First-principles data

## monoclinic hafnium dioxide, hydrogen–hydrogen complex (H_i–H_i), total spin moment of 1 μB in the -1 charge state and 0 μB in the -2 charge state, with a metastable structure in the -1 charge state
HISS results
remark: one charge is never the lowest (negative U); it has rearranged away from the named sites; the pair isn't bound at some charges; such values missed their lab check
ΔE_rel at q = -1, initial geometry q = -2: 1.85 eV
Huang–Rhys S of the final charge state -1 after a vertical transition at the geometry of charge state -2: 53
effective phonon energy at charge -1, -1/-2 configuration coordinate: 32 meV
ΔE_rel at q = -2, initial geometry q = -1: 2.13 eV
Huang–Rhys S of the final charge state -2 after a vertical transition at the geometry of charge state -1: 49
effective phonon energy at charge -2, -1/-2 configuration coordinate: 40 meV